First-principles data

MeSO3H adsorbed on dried amorphous SiO2, with strained, exposed Si and 1.4 free OH per nm², not dissociated, surface concentration 0.69E14 cm-2 by RPBE-D3//r2SCAN+rVV10 (remark: the same calculation in r2SCAN+rVV10 missed its lab check; one small patch, and a learned potential made the glass; the surface is metastable, as it has a lower form; at best metastable, as a reacted form is lower in r2SCAN+rVV10) -> adsorption energy, defined as E(adsorbate/surface) − E(surface) − E(free adsorbate) -0.96 eV
CH₃CH(CH₃)OH on ethylbenzene-modified Ru(0001) (1.3 ethylbenzene molecules nm⁻²), 1.59 nm² cell, PhEt: ethylbenzene by r2SCAN+rVV10//rev-vdW-DF2 (remark: the same calculation in rev-vdW-DF2 missed its lab check on clean surfaces) -> energy of adsorption (negative = exothermic) -0.93 eV
N(CH3)3 adsorbed on Al-terminated γ-TiAl(110) by RPBE//rev-vdW-DF2 (remark: the same calculation in rev-vdW-DF2 missed its lab check) -> energy of adsorption (negative = exothermic) -0.32 eV, ΔE_form with CH₄, NH₃ and H₂ gases as the energy reference 2.85 eV
SiBr2Cl2 adsorbed on Si/Ti-terminated C54-TiSi2(131) (axes a < b < c) by rev-vdW-DF2 (remark: this method missed its lab check; some starts fell apart, so it may be short-lived) -> energy of adsorption (negative = exothermic) -0.88 eV, formation energy relative to HCl(g), SiH₄(g), HBr(g) and H₂(g) -3.94 eV